baddeleyite-type hafnium dioxide, pair made of N at the O position and an O monovacancy, on the O site with 4 Hf neighbours at a mean 2.20 Å and the O site with 4 Hf neighbours at a mean 2.20 Å, net spin 1 μB at charge 0 and 0 μB at charge -1, in a metastable form at charge 0 / DD-r²SCAN (remark: such values missed their lab check) / photoluminescence linewidth at 0 K for recombination of a conduction-band electron with the defect in charge state 0: 0.48 eV